{"compound": "gas-phase ion-pair formation e⁻ + Ti(NMe2)(OH)2 → Ti(NMe2)(OH)⁺ + OH⁻ + e⁻", "method": "PBE0-D3(BJ)//ωB97X-D3(BJ)", "remark": "not checked against measurements", "thermodynamic threshold energy at 0 K [eV]": 9.71}
{"compound": "amorphous oxide with a metal composition of In:Ga:Zn = 2:3:1", "system": "Ga atom (bonded to 4 O; 3.88 Å from the defect) at interstitial H (charge -1; as a hydroxyl; nearest metals Zn at 2.5 Å, Ga at 2.5 Å, Ga at 2.6 Å, Ga at 2.8 Å and Ga at 3.2 Å)", "method": "HSE06 on r²SCAN geometries", "remark": "such values missed their lab check; a learned potential made the glass; metals trap two of the electrons, and in HSE06 such forms are almost never as stable as charge +1", "⁷¹Ga C_Q [MHz]": -18.3}
{"compound": "α-cristobalite SiO2(101) surface with a coverage of 4.9 F/nm²", "system": "etch step (*O)SiF3 + FNO(g) → *ONO + SiF4(g) (FNO breaking the last Si-O back bond; once the site has reacted with 2 HF), simulation box with 1.63 nm² in-plane area", "method": "transition-state theory on HSE06-D3(BJ)//r²SCAN+rVV10 with a ωB97M-V cluster correction", "remark": "r2SCAN+rVV10 missed its lab check on barriers; a lower path may exist", "log10 of the elementary-step rate per free surface site in s⁻¹ from the gas at p = 1 Torr and T = 25 °C": -6.3, "log10 of the elementary-step rate per free surface site in s⁻¹ from the gas at p = 1 Torr and T = 250 °C": -3.5, "log10 of the elementary-step rate per free surface site in s⁻¹ from the gas at p = 1 Torr and T = 600 °C": -1.8, "common logarithm of the rate coefficient in s⁻¹ for crossing the barrier from the adsorbed state at 25 °C": -1.8, "common logarithm of the rate coefficient in s⁻¹ for crossing the barrier from the adsorbed state at 250 °C": 3.6, "common logarithm of the rate coefficient in s⁻¹ for crossing the barrier from the adsorbed state at 600 °C": 6.5}
{"compound": "NaCl-type Al0.83Sc0.17N with In substituting 12.5% of the cations", "system": "0 GPa, Al34Sc8In6N48 quasirandom supercell, single configuration", "method": "r²SCAN+rVV10", "N effective coordination number": 5.7, "average length of bonds to N [Å]": 2.090}